Simulation summary

ordered Ti0.75Hf0.25C (Cmmm, orthorhombic) / hybrid DFT (HSE06) (remark: doubtful: it includes the strain energy of another functional's geometry) / formation energy -0.99 eV/atom
LaSnAgN (Cmcm) / SevenNet-l3i5 (machine-learned potential) / formation energy -0.29 eV/atom